First-principles data

At the r²SCAN level, CuCo2Ni (space group P-6m2) shows a density of states within about 0.2 eV of the Fermi level of 0.853 states/eV per atom, a mean Fermi velocity of 3.452 10⁵ m/s, a spin polarisation near the Fermi level of -68.62 % and a largest spin moment on one atom of 1.872 μB.
At the WC level, TaTiB2 (space group No. 166) shows a density of states within about 0.2 eV of the Fermi level of 0.370 states/eV per atom and a mean Fermi velocity of 6.489 10⁵ m/s.
At the GGA-PBE level, Pb3GeSn2 (space group No. 156) shows a density of states within about 0.2 eV of the Fermi level of 0.222 states/eV per atom.
At the GGA-PBEsol level, HfMnSi2 (space group No. 31) shows a density of states within about 0.2 eV of the Fermi level of 0.393 states/eV per atom, a spin polarisation near the Fermi level of 51.44 % and a largest spin moment on one atom of 1.093 μB.
At the GGA-PBEsol level, PtCu2Al (space group No. 12) (+2% strain along the [100] axis, no transverse cell relaxation) shows a density of states within about 0.2 eV of the Fermi level of 0.301 states/eV per atom and a mean Fermi velocity of 8.444 10⁵ m/s.
According to GGA-PBE, Ag (space group No. 191) has a density of states within about 0.2 eV of the Fermi level of 0.268 states/eV per atom and a mean Fermi velocity of 13.12 10⁵ m/s.
At the GGA-PBE level, Zr2TiPdSi4 (space group Pm) (-2.4% biaxial strain in the (010) plane) shows a density of states within about 0.2 eV of the Fermi level of 0.475 states/eV per atom.
At the optB88-vdW level, VHfSiN (space group R3m) (on the lattice of TiHfSiN) shows a density of states within about 0.2 eV of the Fermi level of 0.815 states/eV per atom and a mean Fermi velocity of 3.145 10⁵ m/s.
According to GGA-PBE, TiTa3N4 (space group R-3m) (at 2 GPa) has a density of states within about 0.2 eV of the Fermi level of 0.443 states/eV per atom.
According to PW91, PdNi4 (space group R-3m) (no spin) has a density of states within about 0.2 eV of the Fermi level of 2.751 states/eV per atom.
According to GGA-PBE, WReS3Te (space group No. 156) has a density of states within about 0.2 eV of the Fermi level of 0.463 states/eV per atom, a largest spin moment on one atom of 0.000 μB and a spin polarisation near the Fermi level of 8.56 %.
At the GGA-PBE level, AlGa3N3As (space group No. 8) shows a density of states within about 0.2 eV of the Fermi level of 0.071 states/eV per atom.
According to GGA-PBEsol, VC (space group No. 225) (in the unit cell of TaC) has a density of states within about 0.2 eV of the Fermi level of 0.765 states/eV per atom, a mean Fermi velocity of 3.704 10⁵ m/s, a shear modulus (Hill average) of 108.8 GPa, a Young's modulus (Hill average) of 244.8 GPa, an elastic constant C11 of 204.1 GPa and an elastic constant C12 of 60.97 GPa. Experimentally, unstrained VC (Fm-3m) has a shear modulus of 163 GPa (polycrystal, 298 K) and a Young's modulus of 434 GPa (297 K).
At the GGA-PBEsol level, Hf2W3N5 (space group R-3m) shows a density of states within about 0.2 eV of the Fermi level of 0.492 states/eV per atom.
According to MS2, KPdIn (space group F-43m) (at 1.5 GPa) has a density of states within about 0.2 eV of the Fermi level of 0.523 states/eV per atom.
According to r²SCAN, NbW2CN2 (space group Cm) (+0.75% biaxial strain in the (001) plane) has a density of states within about 0.2 eV of the Fermi level of 0.289 states/eV per atom.
At the optB88-vdW level, MoSi2-type Ti2Pd (space group I4/mmm) shows a density of states within about 0.2 eV of the Fermi level of 0.666 states/eV per atom and a mean Fermi velocity of 3.962 10⁵ m/s.
According to GGA-PBE, Sr2Zr2Sb3Cl3 (space group No. 38) has a density of states within about 0.2 eV of the Fermi level of 0.231 states/eV per atom.
At the GGA-PBE level, NiAl3 (space group No. 139) shows a density of states within about 0.2 eV of the Fermi level of 0.501 states/eV per atom, a mean Fermi velocity of 6.886 10⁵ m/s, a Drude plasma energy (mean over directions) of 7.243 eV, a Drude plasma energy (in the basal plane) of 7.368 eV, a Drude plasma energy (along c) of 6.987 eV and a resistivity times mean free path, ρλ (mean over directions) of 7.382 10⁻¹⁶ Ω m².
At the GGA-PBE level, MnCuInAl (space group P4mm) shows a density of states within about 0.2 eV of the Fermi level of 0.429 states/eV per atom, a mean Fermi velocity of 4.300 10⁵ m/s, a spin polarisation near the Fermi level of -5.65 % and a largest spin moment on one atom of 2.733 μB.
According to GGA-PBEsol, MoGeSi (space group No. 107) (-2.4% (110) biaxial strain) (remark: doubtful) has a density of states within about 0.2 eV of the Fermi level of 0.094 states/eV per atom.
According to GGA-PBEsol, TiMo (space group Cmmm) (+2.4% shear strain between [100] and [010]) has a density of states within about 0.2 eV of the Fermi level of 1.138 states/eV per atom, a mean Fermi velocity of 4.635 10⁵ m/s, an energy relative to the unstrained cell of 1.273 meV/atom and a shear stress of 1.165 GPa.
According to r²SCAN, Nb4CN3 (space group Pm-3m) (on the lattice of Hf4CN3) has a density of states within about 0.2 eV of the Fermi level of 0.512 states/eV per atom, a shear modulus (Hill average) of 126.2 GPa, a Young's modulus (Hill average) of 319.8 GPa, an elastic constant C11 of 444.0 GPa, an elastic constant C12 of 121.0 GPa and an elastic constant C44 of 107.0 GPa.
At the GFN1-xTB (tight binding) level, WZrS3Se (space group No. 156) (+2.4% (0001) biaxial strain) (remark: doubtful: it relaxed to a cell whose proportions differ from the given one's by over 8%) shows a density of states within about 0.2 eV of the Fermi level of 0.216 states/eV per atom, an energy relative to the unstrained cell of 12.84 meV/atom and a mean in-plane stress, positive in tension of 4.185 GPa.